When monoclinic ZnNa2O2 [#14] is calculated with r²SCAN, the volume per atom is 12.9 A^3/atom.
We ran PBEsol on D8m W5Si3 and found that its volume per atom is 14.2 A^3/atom.